Simulation summary

compound, symmetry, theory, mean Bader charge (Cu) [e], mean Bader charge (C) [e], mean Bader charge (O) [e], mean Bader charge (N) [e], mean Bader charge (H) [e]
C14H16CuN8O10, P-1, r²SCAN+rVV10, 1.22, 0.79, -1.24, -0.83, 0.42